DFT results

crystal	method	remark	activation enthalpy at 298 K (from separated reactants, singlet path) [kJ/mol]
gas-phase oxygen transfer NbHCp2 + N2O → NbH(O)Cp2 + N2	PBE0-D3(BJ)//ωB97X-D3(BJ)	the same calculation in ωB97M-V missed its lab check on activation energies; a far lower saddle may exist	-39.5
homogeneous gas-phase protolytic reaction between SiCl3OH and H2O producing SiCl2(OH)2 and HCl	PBE0-D3(BJ)//ωB97X-D3(BJ)	the same calculation in ωB97M-V missed its lab check on activation energies; part of the path wasn't followed, so the barrier may be higher	60.7
homogeneous gas-phase protolytic reaction between Hf(CH3O)4 and N2H4 producing Hf(NH2NH)(CH3O)3 and CH3OH	r2SCAN-D4//ωB97X-D3(BJ)	the same calculation in ωB97M-V missed its lab check on activation energies; the saddle lies below the separated products	-9.8
homogeneous gas-phase protolytic reaction between GeH4 and H2O2 producing GeH3OOH and H2	r2SCAN-D4//ωB97X-D3(BJ)	the same calculation in ωB97M-V missed its lab check on activation energies	152.0